DFT results

ordered Zr0.5Ti0.5O2 (P2/c), V_{Zr}, in the growth environment that most promotes this defect / r2SCAN with HSE06 band edges / midgap formation energy: 3.76 eV
CaBi2HfO6 (R3), Sn_{Bi}, 3a site, fractional coordinates 0, 0, 0.71, growth limit where the defect forms most readily / r2SCAN with HSE06 band edges / midgap formation energy: 1.48 eV
AcCl3 (P63/m), interstitial Cl, in the growth that favours it most / r2SCAN+rVV10 with HSE06 band edges (remark: further charges may be stable) / midgap formation energy: 2.40 eV
arsenopyrite (FeAsS), V_{S}, in the growth environment that most promotes this defect / r2SCAN with HSE06 band edges / midgap formation energy: 3.07 eV
ZnGa4As4S (R3m), Li_{Zn}, in the growth environment that most promotes this defect / r2SCAN with HSE06 band edges / midgap formation energy: -0.23 eV
PtSiSb (Pbca), V_{Pt}, in the growth environment that most promotes this defect / r2SCAN with HSE06 band edges / midgap formation energy: 2.82 eV
La2Si2O7 (C2/m), Mg on La's site, in the growth that favours it most / r2SCAN with HSE06 band edges (remark: further charges may be stable) / midgap formation energy: 0.90 eV
Lu4Hf3O12 (P-1), Hf_{i}, in the growth environment that most promotes this defect / r2SCAN with HSE06 band edges / midgap formation energy: 0.24 eV
Ta4Co5As5 (I-4), P_{As}, Wyckoff position 8g (0.09, 0.21, 0.75), chemical potential limit giving the lowest defect formation energy / r2SCAN with HSE06 band edges / midgap formation energy: 0.58 eV
SrMoN3 (P1), V_{Sr}, lattice site 1a (0.06 0.54 0.47), host decomposition products as atomic reservoirs / r2SCAN with HSE06 band edges (remark: further charges may be stable) / midgap formation energy: 2.79 eV
BaTe4O9 (C2/c), Ba_{i}, in the growth environment that most promotes this defect / r2SCAN with HSE06 band edges (remark: further charges may be stable) / midgap formation energy: 4.34 eV
Cd4SeS3 (R3m), V on Cd's site, site 3a at 0 0 0, in the growth that favours it most / r2SCAN+rVV10 with HSE06 band edges / midgap formation energy: 0.72 eV
SrAu2S2 (I4_1/amd), Au_{i}, in the growth environment that most promotes this defect / r2SCAN+rVV10 with HSE06 band edges / midgap formation energy: 1.21 eV
half-Heusler ZrRhSb, V_{Rh}, in the growth environment that most promotes this defect / r2SCAN with HSE06 band edges / midgap formation energy: 1.16 eV
KH4F5 (I4_1/a), Ba_{K}, in the growth environment that most promotes this defect / r2SCAN with HSE06 band edges / midgap formation energy: 0.41 eV
GaVO4 (Cmcm), N_{O}, Wyckoff position 8g (0.23, 0.98, 0.25), chemical potential limit giving the lowest defect formation energy / r2SCAN with HSE06 band edges (remark: further charges may be stable) / midgap formation energy: 3.89 eV
NaBS2O8 (P2/c), Si_{B}, in the growth environment that most promotes this defect / r2SCAN with HSE06 band edges / midgap formation energy: 2.36 eV
BaSrGeS4 (P2_1/m), V_{Ge}, in the growth environment that most promotes this defect / r2SCAN+rVV10 with HSE06 band edges (remark: By its imaginary polar vibration the perfect crystal would distort at 0 K, and these numbers are for the undistorted form) / midgap formation energy: 1.35 eV
Ca3AlP3 (Pnma), C_{P}, 4c position, (x, y, z) = (0.04, 0.25, 0.35), growth chemical potentials minimizing the defect's E_form / r2SCAN with HSE06 band edges (remark: further charges may be stable) / midgap formation energy: 1.86 eV
Ag2HfF6 (P-62m), interstitial Ag, in the growth that favours it most / r2SCAN with HSE06 band edges / midgap formation energy: 2.08 eV
α-CuAlCl4, Si_{Al}, in the growth environment that most promotes this defect / r2SCAN with HSE06 band edges / midgap formation energy: 2.07 eV
CaF2 (Pnma), interstitial Li, in the growth that favours it most / r2SCAN with HSE06 band edges (remark: further charges may be stable) / midgap formation energy: -0.84 eV
K2MgH4 (I4/mmm), H_{i}, equilibrated with the crystal's decomposition phases / r2SCAN with HSE06 band edges / midgap formation energy: 1.57 eV
rock salt MgS, V_{Mg}, in the growth environment that most promotes this defect / r2SCAN with HSE06 band edges / midgap formation energy: 0.30 eV
α-Y2TiO5, Y_{i}, in the growth environment that most promotes this defect / r2SCAN with HSE06 band edges (remark: further charges may be stable) / midgap formation energy: -0.35 eV
AgZn3GaS5 (P1), Mg on Ga's site, site 1a at 0.01 0.19 0.6, in the growth that favours it most / r2SCAN with HSE06 band edges (remark: further charges may be stable) / midgap formation energy: 0.04 eV
rhombohedral LaOF, V_{O}, in the growth environment that most promotes this defect / r2SCAN with HSE06 band edges (remark: further charges may be stable) / midgap formation energy: -1.42 eV
Rb2TbScTe4 (P2/m), Zr_{Tb}, in the growth environment that most promotes this defect / r2SCAN+rVV10 with HSE06 band edges / midgap formation energy: -0.09 eV
Y2MgSe4 (Fd-3m), Mg vacancy, in the growth that favours it most / r2SCAN+rVV10 with HSE06 band edges / midgap formation energy: 1.45 eV
clinopyroxene ZnSiO3, Cl_{O}, 8f (0.12, 0.26, 0.13), growth conditions giving the lowest defect formation energy / r2SCAN with HSE06 band edges / midgap formation energy: 1.38 eV
ordered MoSe1.5S0.5 (P3m1), V_{S}, in the growth environment that most promotes this defect / r2SCAN+rVV10 with HSE06 band edges / midgap formation energy: 1.98 eV
α-TeO2 (P4_12_12), V_{O}, in the growth environment that most promotes this defect / r2SCAN with HSE06 band edges (remark: further charges may be stable) / midgap formation energy: 1.09 eV